Simulation summary

Within r2SCAN+rVV10, VPtAl (F-43m) is found to have a volumetric mass density of 9.11 g/cm^3, an energy above the convex hull of competing phases of 204 meV atom⁻¹ and a cohesion energy of 5.53 eV atom⁻¹. Within r²SCAN, CdO6TeTi (P6322) is found to have a volume per atom of 12.6 Å3/atom. Within HSE06, on r2SCAN+rVV10's cells, CuGaI4 (I-4) is found to have a pressure coefficient of the HSE06 band gap of -202.1 meV per GPa. FeBr3 (R-3) was studied in r2SCAN+rVV10, where its E(lowest collinear) − E(spin spiral) equals 0.5 meV per magnetic atom, its pitch length of the magnetic spiral equals 17 Å, its deviation from collinearity of the nearest mutually rotated spins in the spin spiral equals 55 degrees and its spin-spiral twist rate q equals 207 ° per nm.